With PBE, we obtain for SnPbLa₂O₆ (space group R-3) a mean atomic volume of 16.6 Å³/atom.

With PBEsol, we obtain for Al₂Ga₃InP₆ (space group P-4m2) a min. optical phonon freq. at Γ (imag. as negative) of 59.55 cm⁻¹, a mean clamped-ion dielectric constant of 10.02 and a zero-frequency electronic refractive index (directional average) of 3.165.

Calculations on Fe₃Na₃GeO₈ (space group P2/m) with SevenNet-l3i5 (machine-learned potential) (remark: without LO-TO splitting) yield a highest Γ-point phonon frequency of 563 cm⁻¹.

Calculations on VTaS₅ (space group Pm) (at 6 GPa) with PET-OMat-S (machine-learned potential) yield a mean atomic volume of 19.0 Å³/atom.